## GaAlSb2 in R3m, (11-20) surface, 4.3 Å film
DFT-PBEsol results
⟨d<sub>NN</sub>⟩: 2.613 Å
vertical distance between the film's topmost and bottommost nuclei: 2.790 Å
closest atom–atom distance: 2.601 Å

## TaVO<sub>5</sub> in P2<sub>1</sub>/m, monoclinic, (010) slab, slab thickness = 7.5 Å
DFT-PBE results
⟨d<sub>NN</sub>⟩: 1.765 Å
vertical distance between the film's topmost and bottommost nuclei: 6.186 Å
closest atom–atom distance: 1.603 Å

## C<sub>3</sub>Si in R3m, rhombohedral, (11-20) slab, slab thickness = 5.7 Å
DFT-PBE results
⟨d<sub>NN</sub>⟩: 1.523 Å
vertical distance between the film's topmost and bottommost nuclei: 4.793 Å
closest atom–atom distance: 1.389 Å

## ordered ZnSe<sub>0.5</sub>S<sub>0.5</sub> in Pmn2<sub>1</sub>, orthorhombic, (100) slab, slab thickness = 7.8 Å
DFT-PBEsol results
⟨d<sub>NN</sub>⟩: 2.301 Å
vertical distance between the film's topmost and bottommost nuclei: 6.367 Å
closest atom–atom distance: 2.241 Å

## ordered NbAs<sub>0.5</sub>P<sub>0.5</sub> in Imm2, orthorhombic, (010) slab, slab thickness = 6.8 Å
DFT-PBEsol results
⟨d<sub>NN</sub>⟩: 2.493 Å
vertical distance between the film's topmost and bottommost nuclei: 5.545 Å
closest atom–atom distance: 2.450 Å

## LiBaGaP2 in I-4m2, (100) surface, 7.9 Å film
DFT-PBEsol results
⟨d<sub>NN</sub>⟩: 2.490 Å
vertical distance between the film's topmost and bottommost nuclei: 9.576 Å
closest atom–atom distance: 2.278 Å

## orthorhombic CrB, (001) slab, slab thickness = 5.8 Å
DFT-PBEsol results
⟨d<sub>NN</sub>⟩: 1.930 Å
vertical distance between the film's topmost and bottommost nuclei: 4.359 Å
closest atom–atom distance: 1.747 Å

## ZrC, thin (001)-oriented layer, ca. 12 Å thick, outermost zirconium exchanged for niobium
DFT-PBE results
⟨d<sub>NN</sub>⟩: 2.198 Å
thickness between the outermost atoms: 9.219 Å
nearest-neighbour separation between a substitutional atom and the host film: 2.031 Å